[r2SCAN+rVV10, against HSE06's band edges] SiSe2 (space group Ibam), As on Se's site: depth of the deepest CTL from the closest band edge = 1.09 eV, donor transition level below the conduction band minimum = 2.26 eV, dopant acceptor level above the VBM = 1.53 eV